Calculated properties

Crystal  Symmetry  Case  Theory  Remark  Static relative permittivity
Ba2CN2BrI  Cm  at 1.5 GPa  DFT-PBEsol  -  8.6
CsRbAuBi  Ama2, no. 40  -  DFT-PBEsol  doubtful  14.0
Na2CdTiO4  I-4, no. 82  -  DFT-PBEsol  -  7.2
sodium yttrium oxide  P63/mmc, no. 194  +2% [11-20] uniaxial strain  DFT-PBEsol  -  15.7